Simulation summary

Q: What does optB88-vdW//rev-vdW-DF2 give for MoONCl₂* + H* → MoONCl* + HCl* on the Mo/N-terminated β-Mo₂N(001) surface (remark: this method puts whole depositions too far uphill)?
A: The reaction energy with each species adsorbed separately is 1.94 eV.